First-principles data

Crystal, Space group, Theory, Remark, Energy of mixing from Cd2Hg2SeTe3 and Cd2Hg2SeS3 in the P3m1 structure [meV/atom]
Cd2Hg2SeTeS2, Cm, TM, doubtful: it includes the strain energy of another functional's geometry, 3.859